Simulation summary

* Tm4Ir7Ge6 in Im-3m: DFT (r2SCAN) orbital-resolved DOS at EF for Tm 5d (eV⁻¹ per Tm atom) 0.33, orbital-resolved DOS at EF for Ir 5d (eV⁻¹ per Ir atom) 0.36, orbital-resolved DOS at EF for Ge 4s (eV⁻¹ per Ge atom) 0.008, orbital-resolved DOS at EF for Ge 4p (eV⁻¹ per Ge atom) 0.11
* Y2TaPd9 in P4/mmm: DFT (r2SCAN) orbital-resolved DOS at EF for Y 4d (eV⁻¹ per Y atom) 0.13, orbital-resolved DOS at EF for Ta 5d (eV⁻¹ per Ta atom) 0.33, orbital-resolved DOS at EF for Pd 4d (eV⁻¹ per Pd atom) 0.032